| compound | theory | remark | result |
|---|---|---|---|
| a single Ir adatom on Al(111) under 3% of biaxial tension | r²SCAN+rVV10 | not checked against measurements; the adatom is metastable, as it's lower once it enters or rearranges the surface; it's partly embedded in the top layer | hopping diffusion barrier in the easiest direction 0.556 eV; barrier for exchange with a surface atom 0.023 eV |
| H/Au(100) (single adatom) | GGA-PBEsol | the same calculation in r2SCAN+rVV10 missed its lab check on barriers | hopping diffusion barrier in the easiest direction 0.206 eV |
| a single W adatom on Cu(111) with Mo in a quarter of its top layer | RPBE | not checked against measurements; a lower route may have been missed; a lower site may have been missed; the adatom is metastable, as it's lower once it enters or rearranges the surface; it may sink or react before it hops; the adatom is partly embedded, or the surface buckles under it; the added element's arrangement is assumed | hopping diffusion barrier in the easiest direction 0.492 eV |
| single Co adatom on Ta(110) with 0.25 ML Pd substituted into the top layer | RPBE | not checked against measurements; functionals disagree on its spin; the added element's arrangement is assumed | hopping diffusion barrier in the easiest direction 0.755 eV; barrier for exchange with a surface atom 0.830 eV |
| Os/Ru(0001) (single adatom) | GGA-PBEsol | the same calculation in r2SCAN+rVV10 missed its lab check on barriers | hopping diffusion barrier in the easiest direction 0.687 eV |
| single C atom adsorbed on monolayer 1T-SnS₂ | HSE06//r²SCAN+rVV10 | the same calculation in r2SCAN+rVV10 missed its lab check on barriers; the adatom is metastable, as it's lower once it enters or rearranges the surface; it may sink or react before it hops; the program warned about an electronic state; may depend on the cell and k-mesh; assumes that the spin changes freely along the path | hopping diffusion barrier in the easiest direction 1.517 eV |
| single manganese adatom on silver (111) subjected to 3% in-plane biaxial compression | RPBE | not checked against measurements | hopping diffusion barrier in the easiest direction 0.031 eV |
| Sb/Rh(111) (single adatom) | RPBE | the same calculation in r2SCAN+rVV10 missed its lab check on barriers | hopping diffusion barrier in the easiest direction 0.210 eV |